- Cu3Sr2Li8N5 [No. 65]: r2SCAN magnetic moment per atom 0.00 μ_B/atom
- PbFCl-type CaBrF: HSE06 computed smallest direct band-gap energy Eg,dir 6.49 eV
- Na2CsBN2 [No. 139]: r²SCAN, of the electrons alone, at long wavelengths refraction index 1.861, birefringence δ 0.075
- LiZnGe [P-6m2]: r2SCAN formation enthalpy -0.27 eV atom⁻¹
- Th2Sb2AsS [No. 11]: r²SCAN+rVV10 computed E_gap 0.00 eV
- Ag2RaGeSe4 [No. 23]: HSE06 computed smallest direct band-gap energy Eg,dir 1.10 eV
- TlB6 [Pm-3m]: r2SCAN volume per atom 10.9 Å³/atom
- Co2ThSi2 [No. 139]: r2SCAN solar-weighted absorptance of a planar surface 51 %, LSPR quality factor −ε′/ε″ (λ = 633 nm) 0.00, reflectance at 633 nm 41 %, absolute reflectance anisotropy between polarizations at 633 nm 11 points, middle principal plasma frequency normalised by the highest 0.74
- SeCl4 [No. 141]: r2SCAN density 2.12 g/cm^3, energy above the convex hull of competing phases 175 meV/atom, cohesive energy of the solid 1.81 eV atom⁻¹ [lab value: SeCl4 (C2/c): density = 2.63 g/cm³]
- CaTeF6 [No. 1]: r²SCAN+rVV10 volume per atom 14.2 Å³/atom
- TaHoBa2O6 [No. 87], (121)-oriented surface: r2SCAN surface energy σ 1.40 J/m^2
- SnCa2GeTe4 [No. 8]: r2SCAN (remark: without LO-TO splitting) ω_max(Γ) 172 1/cm
- In3Sn4P3S4 [R3m]: r²SCAN+rVV10 formation enthalpy -0.38 eV atom⁻¹
- SnBa2GeO6 [No. 225]: r2SCAN r2SCAN-calculated ε_inf 4.82
- Cs2SbI5 [No. 123]: r2SCAN maximum eigenvalue of the hole effective-mass tensor 0.957 m₀, separation ΔE between the top valence band and the next lower band at the hole band edge 1.25 eV
- ScCs3Ge3Cl12 [No. 160]: r²SCAN+rVV10 magnetic moment per atom 0.00 μ_B/atom
- Mn4Se3S [P-6m2]: HSE06 computed smallest direct band-gap energy Eg,dir 2.63 eV
- LaCa2AgS4 [No. 65]: r2SCAN computed E_gap 2.19 eV
- tetragonal Pb2CsBr5: r²SCAN+rVV10 computed smallest direct band-gap energy Eg,dir 3.63 eV
- Be4Ba15O12Te7 [No. 164]: r2SCAN volume per atom 30.8 Å³/atom
- Pt3Ni3Zr2 [No. 187]: r2SCAN electron-phonon resistivity at 300 K 16.2 micro-ohm cm
- Zn2Li3SbO6 [No. 12]: r2SCAN computed E_gap 3.35 eV
- LaThN2Br [C2/m]: r²SCAN+rVV10 volume per atom 21.7 Å³/atom
- Ta4SiP [No. 124]: r2SCAN density 13.79 g/cm^3, energy above the convex hull of competing phases 71 meV/atom, cohesive energy of the solid 7.29 eV atom⁻¹, DOS at the Fermi level 0.59 per eV per atom